HSE06 on r2SCAN geometries predicts that a Zn atom (bonded to 4 O; 2.98 Å from the defect) at interstitial H (charge +1; as a hydroxyl; nearest metals Ga at 2.4 Å, Zn at 2.5 Å, Zn at 2.7 Å, Zn at 2.8 Å and Ga at 3.0 Å) in amorphous InGaZnO4 (remark: such values missed their lab check; a learned potential made the glass) has a QCC C_Q for Zn-67 of -15.1 MHz.